Calculated properties

| compound | case | theory | remark | mean static electronic polarisability [Å³] |
|---|---|---|---|---|
| gaseous SnF4(PMe3) | name: tetrafluoro(trimethylphosphine)tin | ωB97M-V without VV10//ωB97X-D3(BJ) | not checked against measurements | 14.6 |